| Compound | System | Theory | Remark | Ti 2p3/2 chemical shift referenced to the substrate's own Ti 2p3/2 line [eV] |
|---|---|---|---|---|
| hydroxylated anatase TiO2(001) at a terminal OH coverage of 4.7 nm⁻² | Ti atom (in C8H25N4Ti; bonded to 4 N, and to O of the surface) of reacted Ti(NMe2)4 (turned into C8H25N4Ti (with H from the slab, on O)), at a coverage of 0.78/nm² | PBEsol ΔSCF on r2SCAN+rVV10 geometries | its lab check passed, but had no case like this; the real surface's full reconstruction is left out; other products may be lower; less sure for a transition metal in a compound | -1.58 |